{"formula": "AlZnCa(1 0 0) surface", "sg": "Imm2", "case": "t_film = 9.0 Å", "xc": "EV93", "work function [eV]": 3.3}
{"formula": "Au4ZnGe", "sg": "Fddd", "case": "(100) surface, 9.4 Å film", "xc": "DFT (LDA)", "work function [eV]": 4.8}
{"formula": "Ni2CoRu(11-20) surface", "sg": "P-6m2", "case": "t_film = 6.4 Å", "xc": "DFT-PBEsol", "work function [eV]": 4.6}
{"formula": "Sc3AsTe2(0 1 0) surface", "sg": "C2/c", "case": "t_film = 18.0 Å", "xc": "DFT (r2SCAN)", "work function [eV]": 3.4}
{"formula": "La6SbBi5(0 1 0) surface", "sg": "C2/m", "case": "t_film = 6.9 Å", "xc": "r²SCAN+D4", "work function [eV]": 3.5}
{"formula": "AgAuMgBa(11-20) surface", "sg": "R3m", "case": "t_film = 4.7 Å", "xc": "DFT (LDA)", "remark": "doubtful", "work function [eV]": 2.9}
{"formula": "AgSrGe3(1 0 0) surface", "sg": "I4mm", "case": "t_film = 4.5 Å", "xc": "DFT-PBEsol", "work function [eV]": 4.2}
{"formula": "Ni5Mn(10-10) surface", "sg": "P-62m", "case": "t_film = 7.4 Å", "xc": "DFT-PBEsol", "work function [eV]": 4.6}
{"formula": "Zn5Pd(1 1 0) surface", "sg": "Amm2", "case": "t_film = 7.0 Å", "xc": "DFT-PBEsol", "work function [eV]": 4.6}
{"formula": "Rh3Mn2Si(0 1 0) surface", "sg": "Cmmm", "case": "t_film = 12.6 Å", "xc": "hybrid DFT (HSE06)", "work function [eV]": 4.6}
{"formula": "CoNi3", "sg": "R-3m", "case": "(10-10) surface, 5.6 Å film", "xc": "DFT (r2SCAN)", "work function [eV]": 4.6}
{"formula": "In5Ir2Ba(0 1 0) surface", "sg": "Immm", "case": "t_film = 11.8 Å", "xc": "hybrid DFT (HSE06)", "work function [eV]": 3.6}
{"formula": "Sn2SiGe2(0 1 0) surface", "sg": "C2/m", "case": "t_film = 7.6 Å", "xc": "WC", "work function [eV]": 4.3}
{"formula": "germanium monosulfide (GeS)", "case": "Cu replacing Ge in a sheet, site fraction 1/16", "xc": "DFT (r2SCAN)", "remark": "doubtful", "work function [eV]": 6.3}
{"formula": "CuAuPt2(11-20) surface", "sg": "P63/mmc", "case": "t_film = 6.9 Å", "xc": "DFT (r2SCAN)", "work function [eV]": 4.8}
{"formula": "Mn5V4Nb(1 1 0) surface", "sg": "P4/mmm", "case": "t_film = 8.1 Å", "xc": "DFT (r2SCAN)", "remark": "doubtful", "work function [eV]": 4.6}
{"formula": "Ga2ZrSc2", "case": "slab cut parallel to the (101) plane, approximately 12 Å thick, indexed in the ordered unit cell, with Sn on the outermost Ga sites", "xc": "DFT (r2SCAN)", "work function [eV]": 3.4}
{"formula": "LaIrAl2", "sg": "Cmcm", "case": "(110) surface, 7.8 Å film", "xc": "DFT (r2SCAN)", "work function [eV]": 4.2}
{"formula": "Zr6N5", "sg": "C2/m", "case": "(110) surface, 4.6 Å film", "xc": "r²SCAN+SOC", "work function [eV]": 3.4}
{"formula": "Ti3B3N(0 0 1) surface", "sg": "Cmcm", "case": "t_film = 4.5 Å", "xc": "HISS", "work function [eV]": 3.7}
{"formula": "ZnPt6La2(0001) surface", "sg": "P-3m1", "case": "t_film = 18.2 Å", "xc": "DFT-PBEsol", "work function [eV]": 5.0}
{"formula": "AlB2P2As", "case": "slab cut parallel to the (100) plane, slab thickness of about 9 Å, surface indexed in the ordered cell", "xc": "mTASK", "remark": "doubtful", "work function [eV]": 4.6}
{"formula": "Cu2AgCa2(0 1 0) surface", "sg": "C2/c", "case": "t_film = 5.6 Å", "xc": "r²SCAN+D3(BJ)", "work function [eV]": 3.1}
{"formula": "IrPt", "sg": "R-3m", "case": "(10-11) surface, 7.1 Å film", "xc": "optB88-vdW", "work function [eV]": 5.4}